Simulation summary

[LAK on r²SCAN geometries] amorphous InGaZnO4 of low density (5.24 g/cm³), Zn atom (neighbours O at 1.97, 1.98, 2.04 and 2.11 Å; H at 1.69 Å; nearest metal Zn at 2.93 Å; 1.69 Å from the defect) at interstitial H (charge 0; as H on metal; nearest metals Zn at 1.7 Å, In at 2.2 Å, Zn at 2.5 Å, Ga at 2.8 Å and In at 3.1 Å) (remark: a learned potential made the glass; the structure isn't a minimum in HSE06; this form is never the stable one in HSE06): s contribution to the local spin moment in the PAW sphere = -0.014 electrons, spin-up minus spin-down p occupancy of the atom's PAW sphere = -0.007 electrons, spin-up minus spin-down d occupation in the atom's PAW sphere = 0.104 electrons
[a collision-limit estimate on r²SCAN-D4//PBE0-D3(BJ)] gas-phase reaction LaCl2(NCO) → LaCl2 + NCO (remark: not checked against measurements): log10 of the upper limit to the high-pressure-limit rate constant (s⁻¹) at 200 °C = -37.2, log10 of the upper limit to the high-pressure-limit rate constant (s⁻¹) at 300 °C = -27.6, log10 of the upper limit to the high-pressure-limit rate constant (s⁻¹) at 400 °C = -20.8
[r²SCAN+rVV10] 4-hydroxypent-3-en-2-one adsorbed on the bare Ir(111) surface, coverage 0.98 per nm², intact: min. d(O–Ir), adsorbate O to surface Ir = 2.04 angstrom, min. d(C–Ir), adsorbate C to surface Ir = 2.17 angstrom, largest change in C–O bond distance upon adsorption = 0.142 angstrom, maximum change in C–C bond length upon adsorption = 0.061 angstrom, largest change in O–H bond distance upon adsorption = -0.026 angstrom
[LDA on PBEsol geometries] cubic W [No. 229], randomly placed Si atoms on W sites, 3.0 per 100 lattice sites: electronic density of states at the Fermi energy, N(EF) = 0.44 states/(eV atom)
[rev-vdW-DF2] SiH3SiH2 coadsorbed with acac on Ru(0001) (acac preadsorbed at 1.9 nm⁻²), 1.59 nm² cell, acac: acetylacetonate (remark: this method missed its lab check on clean surfaces; an adsorbate has partly split; an adsorbed state may be short-lived): formation energy (reference species: SiH4(g), H2(g)) = -4.06 eV
[HSE06 on r²SCAN+rVV10 geometries] antipolar orthorhombic (Pbca) HfO2, clamped to the polar phase's (111) plane at +3% biaxial strain, in its own lowest orientation (remark: not checked against measurements): energy referenced to the polar Pca21 film = 5.8 meV per formula unit
[transition-state theory on rev-vdW-DF2//r²SCAN+rVV10] amorphous SiO2 with 4.1 OH per nm², reaction O-[C3H9Si]* + TaCl5 → O-TaCl4* + [C3H9Si]Cl at a full inhibitor layer of (dimethylamino)trimethylsilane (bound by SiMe3(NMe2) + H* → SiC3H9* + C2H7N; 2.8 per nm²), 1.45 nm² cell, gas at 10 Pa (remark: not checked against measurements; an unconfirmed saddle; one patch of a glass that a learned potential made; the slab has a lower form; with estimated vibrations): log10 of net reaction events per site per second at 250 °C, disregarding competing reactions = -10.9, log10 of net reaction events per site per second at 400 °C, disregarding competing reactions = -8.2, log10 of net reaction events per site per second at 550 °C, disregarding competing reactions = -6.4
[r2SCAN meta-GGA] In-Ga-Zn oxide (amorphous, 4:1:1 metal atomic ratio), In atom (bonded to 6 O at 2.13 to 2.30 Å), defect-free, quenched sample 2 (remark: such values missed their lab check, which had only other elements; a learned potential made the glass): ¹¹⁵In NMR quadrupolar coupling parameter C_Q = 160 MHz, quadrupolar asymmetry = 0.60
[r2SCAN meta-GGA] AlN, Ru substituting for Al (Ru_{Al}), net spin 2 μB at charge -1 and 3 μB at charge -2 (remark: the spin is unsure; this method missed its lab check): (1-/2-) level relative to the valence band maximum = 3.71 eV, (1-/2-) level's depth below the conduction band minimum = 1.19 eV
[DFT (PBEsol)] orthorhombic PtSi [No. 62], randomly placed interstitial O atoms, 6.0 per 100 lattice sites (remark: the perfect host distorts too; many defects may have changed form on relaxing): calculated density = 12.0 g/cm³, ΔV/V0 vs. the defect-free crystal with equal site count (uncertainty ≥ 0.5 percentage points) = 4.6 %
[detailed balance with unit sticking on rev-vdW-DF2] CH3CHCH2 adsorbed on Co/Si-terminated CoSi(100) (remark: this method missed its lab check on binding energies): log10 k_des(200 °C) in s⁻¹ = 4.0, log10 k_des(300 °C) in s⁻¹ = 6.3, log10 k_des(400 °C) in s⁻¹ = 7.8
[transition-state theory on r²SCAN+rVV10] clean Mo(110), reaction AlEt3 → C6H14Al* + H* (by C-H scission; AlEt3 = triethylaluminium), 1.12 nm² cell, gas at 10 Pa (remark: this method missed its lab check on sticking probabilities; a lower path may exist; with estimated vibrations): Arrhenius activation energy of the reaction from the adsorbed state at 250 °C = 0.38 eV, log10 A (s⁻¹), reaction from the adsorbed state, 250 °C = 13.0, log10 of the first-order rate constant for reaction of the adsorbed species, in s⁻¹, at 250 °C = 9.3, log10(k_rev/s⁻¹) at 250 °C = -1.1, log10 of the reaction probability per surface collision at 250 °C = 0.0